Calculated properties

At the PBEsol level, La2PtPdBi2 [R3m] shows a density of 10.29 g/cm³, a mean distance to the nearest neighbour of 2.956 Å, a lattice constant a of 4.846 Å, a lattice constant c of 23.73 Å and a mean distance from the La site to its 4 nearest neighbours of 2.967 Å. At the PBE level, ordered LiBr0.75Cl0.25 [Pm-3m] shows a density of 3.143 g/cm³, a mean distance to the nearest neighbour of 2.715 Å, a lattice constant a of 5.430 Å and a mean distance from the Li site to its 6 nearest neighbours of 2.715 Å. At the r²SCAN level, NaTlSe2 [I-4m2] shows a density of 6.096 g/cm³, a mean distance to the nearest neighbour of 2.960 Å, a lattice constant a of 3.324 Å, a lattice constant c of 18.99 Å and a mean distance from the Na site to its 4 nearest neighbours of 2.839 Å. According to rev-vdW-DF2, VNbSe2S2 [P3m1] has a density of 5.225 g/cm³, a mean distance to the nearest neighbour of 2.460 Å, a lattice constant a of 3.341 Å, a lattice constant c of 12.03 Å and a mean distance from the Nb site to its 6 nearest neighbours of 2.534 Å.